Simulation summary

In5P2As2Sb (Cm) (+0.8% uniaxial strain along [100]) was studied in r2SCAN, where its a equals 14.46 Å, its lattice parameter b equals 4.322 Å, its unit-cell parameter c equals 10.59 Å, its mass density equals 5.257 g/cm^3, its average nearest-neighbor distance equals 2.608 Å and its shortest center-to-vertex distance in the P coordination polyhedron equals 2.567 Å.
La<sub>3</sub>Zn<sub>3</sub>Si<sub>2</sub>Ge (R32, No. 155) was studied in LDA, where its density of electronic states g(E) within roughly 0.4 eV on either side of the Fermi level equals 0.669 states/eV per atom and its ΔE<sub>mix</sub> vs. P-6m2 LaZnSi and P-6m2 LaZnGe equals -0.602 meV per atom.